We ran r2SCAN+rVV10 on ZrO2, polar orthorhombic Pca21 structure, O sublattice 3.12% vacant with no charge compensation ((111) film, ε_biaxial = +2%, Zr32O62 per cell) and found that its average Bader charge of Zr is 2.61 e and its average Bader charge of O is -1.35 e.